DFT results

## the aqueous cleavage of the Ge-H bond of Ge(GeH3)(OH)2-H (a cluster model of germanium) by HF, 3 further explicit waters, etchant at 1 mol/L, associative path
PBE0-D3(BJ)/SMD//B3LYP-D4 results
remark: this method missed its lab check; in ωB97M-V/SMD it lies below a neighboring minimum, so is no barrier from that side
Gibbs free energy of the first transition state (Ge-F bond formation and 2 H transfers) relative to the separated reactants at 25 °C: 52.5 kJ mol⁻¹

## the aqueous oxidation of the Ge-H bond of GeH(SiH3)F-H (a cluster model of SiGe) by peracetic acid, 3 further explicit waters, etchant at 1 mol/L, multistep oxidation
ωB97M-V/C-PCM//B3LYP-D4 results
remark: this method missed its lab check; no saddle was found, so a constrained structure stands in for it
ΔG of TS1 for Ge-O bond formation at 25 °C with respect to the separate reactants: 33.8 kJ mol⁻¹

## H3PO4-assisted hydrolysis of the Si-Br bond of Si(SiH3)3-Br (cluster model of halogen-etched Si) in water, 3 extra explicit H2O, [etchant] = 1 M, associative pathway
PBE0-D3(BJ)/SMD//B3LYP-D4 results
remark: this method missed its lab check; no saddle was found, so a constrained structure stands in for it
ΔG of TS1 for Si-O bond formation at 25 °C with respect to the separate reactants: 41.8 kJ mol⁻¹

## Si-Si oxidation in SiH2(OH)-Si(GeH3)3 (SiGe model cluster) by H2O2(aq), 3 additional explicit water molecules, 1 M etchant, stepwise oxidation
ωB97M-V/C-PCM//B3LYP-D4 results
remark: this method missed its lab check; in ωB97M-V/SMD it lies below a neighboring minimum, so is no barrier from that side
Gibbs free energy of the first transition state (Si-O bond formation and 2 H transfers) relative to the separated reactants at 25 °C: 87.4 kJ mol⁻¹
free energy of the second transition state (2 hydrogen transfers) with respect to the isolated reactants at 25 °C: 91.1 kJ mol⁻¹

## the aqueous cleavage of the Si-O bond of Si(OSiH3)F2-OSiH3 (a cluster model of SiO2) by F⁻, 3 further explicit waters, etchant at 1 mol/L, associative path
LC-ωPBE-D3(BJ)/SMD//B3LYP-D4 results
remark: this method missed its lab check; in ωB97M-V/SMD it lies below a neighboring minimum, so is no barrier from that side
ΔG of TS1 for Si-F bond formation at 25 °C with respect to the separate reactants: 24.5 kJ mol⁻¹

## wet-etch step in which aqueous HF2⁻ breaks the Hf-O bond of the HfO2 cluster model Hf(OH)3-OHf(OH)3, 1 further explicit water, etchant at 1 mol/L, a path on which the metal first binds the new group
LC-ωPBE-D3(BJ)/SMD//B3LYP-D4 results
remark: this method missed its lab check; in ωB97M-V/SMD it lies below a neighboring minimum, so is no barrier from that side; includes the metal's uptake of water; the metal may hold too few waters; with so few waters the separated reactants lie too high, so the etchant seems too reactive; forms with a further bridge, which can be much lower, were left out
ΔG of TS1 for Hf-F bond formation at 25 °C with respect to the separate reactants: -0.7 kJ mol⁻¹

## Si–Ge oxidation by ClO⁻(aq) in SiGe modeled as the Si(GeH3)(OH)2-GeH3 cluster, 3 additional explicit water molecules, 1 M etchant, stepwise oxidation
ωB97M-V/C-PCM//B3LYP-D4 results
remark: this method missed its lab check; the vibrations don't confirm a saddle
ΔG of TS1 for Si-O bond formation at 25 °C with respect to the separate reactants: 35.1 kJ mol⁻¹

## aqueous-phase Ge–Si bond scission in the SiGe cluster model GeH2(SiH3)-SiH3 by HO2⁻ without O–O cleavage in the anion, 3 extra explicit H2O, [etchant] = 1 M, direct route, no adduct
LC-ωPBE-D3(BJ)/SMD//B3LYP-D4 results
remark: this method missed its lab check; no saddle was found, so a constrained structure stands in for it
ΔG(TS1) vs. separated reactants (Ge-O forms, Ge-Si breaks, 25 °C): 135.6 kJ mol⁻¹